DFT results

When Sc(MeCp)3 adsorbed on α-cristobalite SiO2(101) with 4.9 single silanols per nm² (coverage 0.61 × 10¹⁴ cm⁻², molecular state) is calculated with rev-vdW-DF2//r2SCAN+rVV10 (remark: the same calculation in r2SCAN+rVV10 missed its lab check; partly dissociated, with a bond stretched by over 18%), the electronic adsorption energy ΔE_ads, exothermic negative is -0.98 eV.